{"compound": "monoclinic RbPCl6", "space_group": "C2/m, #12", "method": "DFT-LDA", "volume per atom [Å^3/atom]": 25.2}
{"compound": "trigonal RbMoSeO6", "space_group": "P312, #149", "system": "+2% [11-20] uniaxial strain", "method": "PET-OMat-S (machine-learned potential)", "volume per atom [Å^3/atom]": 16.5}
{"compound": "Ta2GaB", "space_group": "R3m", "method": "DFT (PBEsol)", "volume per atom [Å^3/atom]": 14.7}
{"compound": "PdNiIn", "space_group": "P4/nmm", "method": "HSE06 hybrid DFT", "volume per atom [Å^3/atom]": 15.9}
{"compound": "orthorhombic CsCoS2", "space_group": "Immm, #71", "system": "-1.2% [001] uniaxial strain", "method": "DFT (PBEsol)", "volume per atom [Å^3/atom]": 25.6}
{"compound": "orthorhombic ordered Si1.5Ge0.5C", "space_group": "Imm2, #44", "method": "MACE-MPA-0 (machine-learned potential)", "volume per atom [Å^3/atom]": 13.3}
{"compound": "hexagonal ordered Si0.5Ge0.5", "space_group": "P63mc, #186", "system": "biaxial ε_∥ = +1%, (10-10) plane", "method": "DFT (PBEsol)", "volume per atom [Å^3/atom]": 21.5}
{"compound": "cubic Rb2ScAgCl6", "space_group": "Fm-3m, #225", "method": "TM", "volume per atom [Å^3/atom]": 27.1}
{"compound": "hexagonal CsIrSe2", "space_group": "P63/mmc, #194", "method": "HSE06 hybrid DFT", "volume per atom [Å^3/atom]": 25.2}
{"compound": "tetragonal ScSnTe", "space_group": "P4/nmm, #129", "system": "under an applied pressure of 4 GPa", "method": "HSE06 hybrid DFT", "volume per atom [Å^3/atom]": 23.7}
{"compound": "tetragonal HfZr2Ru3", "space_group": "P4/mmm, #123", "system": "-1.5% [001] uniaxial strain", "method": "HSE06 hybrid DFT", "volume per atom [Å^3/atom]": 16.9}
{"compound": "orthorhombic ZnGaAsO", "space_group": "Pca21, #29", "method": "SevenNet-l3i5 (machine-learned potential)", "volume per atom [Å^3/atom]": 17.3}